compound; space group; system; theory; remark; result
F3 N1 Sr3; P21/m, no. 11; cell parameters taken from Ba3NF3; PBEsol; without LO-TO splitting; top zone-centre optical mode 392 cm⁻¹
Co2 Ga1 Ru1; Fm-3m, no. 225; -; PBEsol; without LO-TO splitting; top zone-centre optical mode 234 cm⁻¹
O6 Ru1 Sc1 Sr2; Fm-3m, no. 225; -; HSEsol; not the ground state; bulk elastic modulus 182 GPa
Cu2 Ni3 Y1; P6/mmm, no. 191; -; SevenNet-l3i5 (machine-learned potential); -; "single-crystal elastic constant C44 40.66 GPa; ν_H 0.336; longitudinal acoustic velocity (polycrystalline average) 5.091 km s⁻¹; transverse sound velocity v_t of the polycrystalline aggregate 2.533 km s⁻¹; θ_D^el 350.7 K"
Al1 O8 V2 Y1; I-4, no. 82; -; HSEsol; -; computed smallest direct gap 3.533 eV
Ti3AlC; Pm-3m; -1.2% biaxial strain in the (001) plane; r²SCAN; -; "density 4.270 g/cm³; ⟨d_NN⟩ 2.236 Å; shortest C–neighbor distance in the first coordination shell 2.059 Å; longest C–neighbour distance in the first coordination sphere 2.095 Å; out-of-plane strain ε_⊥ for the (001) orientation 0.536 %"
K2YO6I; Fm-3m; +2% biaxial strain in the (001) plane; r2SCAN+rVV10; -; atomic volume 14 Å³/atom
Cs2 K1 P1; Fm-3m, no. 225; -; optPBE-vdW; without LO-TO splitting; top zone-centre optical mode 117 cm⁻¹
Al3 Hf2 Ni1; R-3m, no. 166; -; PBEsol; -; resistivity ρ at 300 K 36 μΩ·cm
TiW2C2; Immm; -; PET-OMAD-S (machine-learned potential); -; bulk elastic modulus 224 GPa
AgCdAsS4; I-4; -; PBEsol; -; atomic volume 22 Å³/atom
BeCd2S2Se; Imm2; -; vdW-DF2; -; "hole effective mass (harmonic mean over directions) 0.298 m₀; Hill-averaged shear modulus G_H 21.21 GPa; modulus of elasticity (Hill average) 56.14 GPa; ν_H 0.323; longitudinal acoustic velocity (polycrystalline average) 4.352 km s⁻¹"
Ag1 Pd2 Zn6; P-62m, no. 189; -; PBEsol; -; resistivity ρ at 300 K 10 μΩ·cm
Ca3 Ge1 N3; R-3, no. 148; -; PBEsol; without LO-TO splitting; top zone-centre optical mode 639 cm⁻¹
Be3 Pb1 S3 Se1; P3m1, no. 156; -; HSE06; without LO-TO splitting; top zone-centre optical mode 544 cm⁻¹
Co4 Mn1 Sc1; F-43m, no. 216; -; HSE06; -; computed E_g 0.0 eV